Simulation summary

crystal; space group; system; functional; remark; result
CrGe2; Pnma; (001) surface, 4.1 Å film; HSE12; -; calculated bandgap 0.00 eV
Sr2PdCu4Sb3; C222, No. 21; As dopant on a Sb site (4-fold site), 1 in every 9 substituted; DFT-PBEsol; -; DOS within ~0.4 eV of E_F 0.296 states/eV per atom
Ca2ZrPd9; P4/mmm; Pt substituting for Pd (site 3 of 4), 1 in 18; DFT (r2SCAN); -; DOS within ~0.4 eV of E_F 0.593 states/eV per atom
2H-NbSe2; P63/mmc; I substituting for Se, 1 in 16; revTPSS; doubtful: the cells may differ in a second way, such as a distortion that only some of them made, so their differences needn't come from the stated change; DOS within ~0.4 eV of E_F 0.600 states/eV per atom